DFT results

crystal, system, theory, remark, result
OH-terminated amorphous SiO₂ (4.1 OH nm⁻²), "C atom (in a molecule with no bond to the surface; bonded to 3 H and Hf; C-Hf 2.24 Å) of intact adsorbed HfCp2Me2, adsorbed at a surface density of 0.69 × 10¹⁴ per cm²", HSE06 ΔSCF on r2SCAN+rVV10 geometries, "not checked against measurements; one small patch, and a learned potential made the glass; the surface is metastable, as it has a lower form", core-level C 1s binding-energy shift (relative to C bonded to 3 H and Hf in gaseous HfCp2Me2) -0.48 eV
"O-precovered Ru(0001) (0.25 ML, hcp sites, 2×2)", "C atom (bonded to H and 2 C, and to Ru of the surface; C-C 1.42 to 1.46 Å, C-surface Ru 2.36 Å) of intact adsorbed thiophene, adsorbed at a surface density of 0.99 × 10¹⁴ per cm²", r2SCAN ΔSCF on r2SCAN+rVV10 geometries, "not checked against measurements; partly dissociated, with a bond stretched by over 18%; a bond of the surface opens", "core-level C 1s binding-energy shift (relative to C bonded to H and 2 C in gaseous thiophene, after adding the adsorbate-free surface's work function) -0.80 eV; initial-state part of the C 1s shift (relative to C bonded to H and 2 C in gaseous thiophene, after adding the adsorbate-free surface's work function) 2.29 eV; final-state (screening) part of the C 1s shift (relative to C bonded to H and 2 C in gaseous thiophene, after adding the adsorbate-free surface's work function) -3.09 eV"
clean TiN(100), "C atom (in C2H6N; bonded to 3 H and N; one of 2 alike) of the adsorbed product of the step SiMe2(NMe2)2 → SiMe2(NMe2)* + NMe2*, adsorbed at a surface density of 0.86 × 10¹⁴ per cm²", PBEsol ΔSCF on r2SCAN+rVV10 geometries, not checked against measurements; the product may have lower forms; the hole is probably overscreened in this small cell, "C 1s CLS (reference: C bonded to 3 H and N in gaseous BDMADMS, adsorbate-free surface WF added) -2.10 eV"
clean RuAl(110), "C atom (bonded to H, 2 C and Ru; C-C 1.42 to 1.43 Å, C-Ru 2.22 Å; one of 3 alike) of intact adsorbed Ru(EtCp)2, adsorbed at a surface density of 1.00 × 10¹⁴ per cm²", RPBE ΔSCF on r2SCAN+rVV10 geometries, "not checked against measurements; partly dissociated, with a bond stretched by over 18%; at best metastable, as a reacted form is lower; a charge-transfer final state, so the main line may lie higher", "C 1s XPS chemical shift vs. C bonded to H, 2 C and Ru in the free Ru(EtCp)2 molecule (non-hydrogen neighbours at 1.43, 1.43 and 2.18 Å), after addition of the work function of the adsorbate-free surface -0.38 eV"
pristine (0001) facet of α-phase Al₂O₃, "C atom (bonded to 2 O, and to O of the surface) of intact adsorbed CO2, adsorbed at a surface density of 0.73 × 10¹⁴ per cm²", r2SCAN ΔSCF on r2SCAN+rVV10 geometries, "not checked against measurements; less sure, as electrons probably drifted into a level that the hole pulls down", XPS chemical shift of C 1s vs. C bonded to 2 O in CO₂(g) -1.79 eV; final-state contribution to the C 1s core-level shift relative to C bonded to 2 O in gas-phase CO₂ -2.59 eV
"Ir(111)-(2×2)-O (θ = 1/4, fcc sites)", "C atom (bonded to 2 H and 2 C; 2.5 Å above the adsorbate-free surface's top heavy atom) of intact adsorbed Ru(EtCp)2, adsorbed at a surface density of 0.98 × 10¹⁴ per cm²", RPBE ΔSCF on r2SCAN+rVV10 geometries, "not checked against measurements; partly dissociated, with a bond stretched by over 18%; the hole is probably overscreened in this small cell", "core-level C 1s binding-energy shift (relative to C bonded to 2 H and 2 C in gaseous Ru(EtCp)2, after adding the adsorbate-free surface's work function) -0.07 eV"
Mo(110) slab with a p(2×1) array of O adatoms in threefold-coordinated hollows (½ monolayer), "C atom (in C3H7Cl2Si; bonded to 2 H, C and Si) of reacted Si(nPr)Cl3 (split into C3H7Cl2Si (on O) and Cl (on Mo)), adsorbed at a surface density of 0.89 × 10¹⁴ per cm²", r2SCAN ΔSCF on r2SCAN+rVV10 geometries, not checked against measurements; other products may be lower, "core-level C 1s binding-energy shift (relative to C bonded to 2 H, C and Si in gaseous Si(nPr)Cl3, after adding the adsorbate-free surface's work function) -1.04 eV; initial-state part of the C 1s shift (relative to C bonded to 2 H, C and Si in gaseous Si(nPr)Cl3, after adding the adsorbate-free surface's work function) 0.47 eV; final-state (screening) part of the C 1s shift (relative to C bonded to 2 H, C and Si in gaseous Si(nPr)Cl3, after adding the adsorbate-free surface's work function) -1.51 eV"
"H/Si(111) (1 ML, one H on each top Si)", "C atom (in C5H3F6O2; bonded to H, O and 2 C) of reacted hexafluoroacetylacetone (enol) (turned into C5H3F6O2 (with H from the slab, on Si)), adsorbed at a surface density of 0.87 × 10¹⁴ per cm²", PBEsol ΔSCF on r2SCAN+rVV10 geometries, not checked against measurements; other products may be lower, "C 1s core-level shift (CLS) with respect to the C atom of the free Hhfac molecule that is bonded to O and 2 C and lies 1.23, 1.43 and 1.54 Å from its heavy neighbours -2.50 eV"
baddeleyite-type hafnium dioxide, "C substituting for O, charge +4, on the O site with 3 Hf at 2.04 to 2.14 Å, atom: C with 2 O at 1.31 to 1.33 Å and 2 Hf at 2.38 to 2.62 Å, part of the defect", HSE06 ΔSCF on r2SCAN geometries, such values missed their lab check, C 1s core-level binding energy shift relative to interstitial C in charge state +4 -2.59 eV
bare amorphous InGaZnO4, "C atom (bonded to 3 H and Ga; C-Ga 2.01 Å) of intact adsorbed GaMe3, coverage 0.86 per nm²", r2SCAN ΔSCF on r2SCAN+rVV10 geometries, "not checked against measurements; one small patch, and a learned potential made the glass; at best metastable, as a reacted form is lower", C 1s CLS (ref.: C bonded to 3 H and Ga in GaMe3 gas) -0.30 eV; initial-state part of the C 1s shift (relative to C bonded to 3 H and Ga in gaseous GaMe3) 0.95 eV; final-state (screening) part of the C 1s shift (relative to C bonded to 3 H and Ga in gaseous GaMe3) -1.25 eV
clean Co(0001) surface, "C atom (in C2H6Si; bonded to 3 H and Si; one of 2 alike) of reacted SiMe3Cl (split into C2H6Si (on Co), CH3 (on Co) and Cl (on Co)), adsorbed at a surface density of 1.19 × 10¹⁴ per cm²", PBEsol ΔSCF on r2SCAN+rVV10 geometries, not checked against measurements; other products may be lower, C 1s XPS chemical shift vs. C bonded to 3 H and Si in TMCS vapor with the work function of the adsorbate-free surface added -1.31 eV
N-incorporated SiO₂ on the polar surfaces of 4H-SiC, C atom (bonded to 4 Si at 1.72 to 1.85 Å; 7.1 Å from the defect's centre; 1.8 Å into the 4H-SiC from the interface at the Si face (0001) of 4H-SiC) at interstitial H (charge -1; 5.3 Å into the amorphous SiO2 from the interface at the Si face (0001) of 4H-SiC) in a stack, PBEsol ΔSCF on HSE06 geometries, atoms' shifts narrowly missed their lab check; one small model of the interface; atoms move off their sites, XPS binding-energy shift of C 1s from the same atom's defect-free value -0.23 eV; contribution of initial-state effects to the carbon 1s XPS shift compared with the same atom without the defect -0.24 eV; final-state component of the C 1s CLS vs. the same atom in the defect-free cell 0.01 eV
pristine CoSi₂(111) terminated by a complete Si–Co–Si triple layer, "C atom (in C3H5O; bonded to 2 H and 2 C) of reacted EtCOOH (split into C3H5O (on Co and Si) and OH (on Si)), adsorbed at a surface density of 0.91 × 10¹⁴ per cm²", PBEsol ΔSCF on r2SCAN+rVV10 geometries, not checked against measurements; other products may be lower, "core-level C 1s binding-energy shift (relative to C bonded to 2 H and 2 C in gaseous EtCOOH, after adding the adsorbate-free surface's work function) -1.82 eV"
clean W(110) surface, "C atom (in C5H5; bonded to H and 2 C, and to 2 W of the surface) of the adsorbed product of the step RuCp2 → Ru(C5H5)* + C5H5*, adsorbed at a surface density of 0.88 × 10¹⁴ per cm²", r2SCAN ΔSCF on r2SCAN+rVV10 geometries, not checked against measurements; the product may have lower forms, "E_B(C 1s) + Φ(adsorbate-free surface) − E_B(C 1s, C bonded to H, 2 C and Ru in RuCp2 gas) -0.90 eV; initial-state part of the C 1s shift (relative to C bonded to H, 2 C and Ru in gaseous RuCp2, after adding the adsorbate-free surface's work function) 1.71 eV; final-state (screening) part of the C 1s shift (relative to C bonded to H, 2 C and Ru in gaseous RuCp2, after adding the adsorbate-free surface's work function) -2.61 eV"